| formula | symmetry | system | functional | result |
|---|---|---|---|---|
| NaLiPtCuSn2 | P21/c | (011) surface | r²SCAN | r2SCAN-calculated energy of nondissociative adsorption of CO2 -0.94 eV |
| CoRh2 | Immm | - | r²SCAN | largest atom-resolved magnetic moment 2.27 Bohr magnetons; μ_0M_s 1.14 T; spin polarization ratio at the Fermi energy (absolute value) 15 %; energy by which FM order is favored over the best competing order 19 meV per magnetic atom |
| Zr2SnGe2Te | Cmcm | - | r²SCAN | crystallographic density Dx 7.39 g/cc; E_coh 4.75 eV/atom; total density of states (TDOS) at EF 0.244 per eV per atom |
| V9S16 | C2/m, monoclinic | - | r²SCAN | volume 22.3 A^3/atom |
| BeGeN2 | I-42d | O on N's site | r2SCAN, against HSE06's band edges | depth of the donor charge transition level from the CBM 0.99 eV; depth of the defect's deepest level from the nearer band edge 0.99 eV |
| AlFe6TaTi2Si2 | Immm, orthorhombic | - | r2SCAN+rVV10 | magnetization M 0.00 Bohr magnetons per atom |
| BaHf2N3 | P-3m1 | - | PBEsol | crystallographic density Dx 10.71 g/cc; E_compound − E_competing phases 10 meV atom⁻¹; total density of states (TDOS) at EF 0.20 per eV per atom |
| RhPr3Te4 | Cc, monoclinic | - | r2SCAN+rVV10 | volume 28.6 A^3/atom |